Simulation summary

ωB97M-V//ωB97X-D3(BJ) run on the gas-phase dissociative electron attachment e⁻ + TiCl3(hmds) → TiCl3 + hmds⁻, hmds: bis(trimethylsilyl)amido (remark: not checked against measurements) finished: thermodynamic threshold energy at 0 K = 0.96 eV
PBE0-D3(BJ)//ωB97X-D3(BJ) run on gas-phase ion-pair formation e⁻ + FeCpMe(CO)2 → FeCpMe(CO)⁻ + CO⁺ + e⁻ (remark: not checked against measurements; the double hybrid and the other functionals disagree) finished: thermodynamic threshold energy at 0 K = 14.32 eV
PBE0-D3(BJ)//ωB97X-D3(BJ) run on ionizing collision of an electron with a free YCl2(NiPr2) molecule producing YCl(NiPr2) + Cl⁺ + 2e (remark: not checked against measurements) finished: thermodynamic threshold energy at 0 K = 18.37 eV
PBE0-D3(BJ)//ωB97X-D3(BJ) run on gas-phase dissociative ionization e⁻ + SbCl3(SMe2) → SbCl2(SMe2)⁺ + Cl + 2 e⁻ (remark: not checked against measurements) finished: thermodynamic threshold energy at 0 K = 9.70 eV